First-principles data

Q: What does r²SCAN give for Zr4Ag (space group I4/m)?
A: The near-Fermi-level density of states (DOS, window half-width ≈ 0.2 eV) is 0.979 states/eV per atom.

Q: What does r²SCAN give for the neutral V(Ge) defect in Ge2PtTi6 (space group P-62m, #189) (27-atom supercell, elemental reference states)?
A: The defect formation energy is 4.0 eV.

Q: What does r²SCAN give for the (010) surface of aluminum tetraoxycarbide (Al4CO4) (space group Cmc21, #36) (d_slab = 8.6 Å)?
A: The ionization potential is 5.7 eV.

Task: estimate the SevenNet-0+D3(BJ) (machine-learned potential) result for the (11-20) surface of N4Ta3V (space group P-6m2, #187) (d_slab = 5.8 Å).
Answer: surface energy γ 2.7 J m-2

Q: What does PET-MAD-S 1.6 (machine-learned potential) give for Sb substituting for Se in Hf2TaS4Se2 (space group P-1) (1 in 8) (remark: doubtful: it includes the strain energy of another functional's geometry)?
A: The ΔE_sub is 2.5 eV.

Task: estimate the MACE-MPA-0 (machine-learned potential) result for the neutral Al(i) defect in AlAs2In3P2 (space group P3m1, #156) (32-atom supercell, elemental reference states).
Answer: defect formation energy 1.6 eV

Q: What does HSEsol give for the Zn(Al) defect in Al2CN5Ti8 (space group P-3m1, #164) (x_Zn = 16.7%)?
A: The near-Fermi-level density of states (DOS, window half-width ≈ 0.4 eV) is 0.273 states/eV per atom.

Task: estimate the r2SCAN+rVV10 result for Ca substituting for Sr in Sr2Au3Al6 (space group P31m) (1 in 6) (remark: doubtful: it includes the strain energy of another functional's geometry).
Answer: ΔE_sub -0.1 eV

Q: What does DFT-LDA give for Ca2RuZn3 (space group R-3m, #166)?
A: The near-Fermi-level density of states (DOS, window half-width ≈ 0.4 eV) is 0.515 states/eV per atom.

Task: estimate the HSE result for the (101) surface of Y5RuAg4 (space group P4/mmm) (10.3 Å film).
Answer: calculated electronic band gap 0.0 eV

Q: What does GGA-PBEsol give for the Hg(Ga) defect in Ga4Mn (space group R-3m, #166) (1 out of 24)?
A: The a is 7.782 angstrom, the lattice parameter c is 4.864 angstrom, the average nearest-neighbor distance at the 2-coordinate dopant site is 2.549 angstrom and the relative variation of the volume per atom is 1.270 %.

Task: estimate the PET-OMat-S+D3(BJ) (machine-learned potential) result for copper zinc silicon sulfide (Cu2ZnSiS4) (space group Pmn21, #31).
Answer: formation energy per atom -0.6 eV atom⁻¹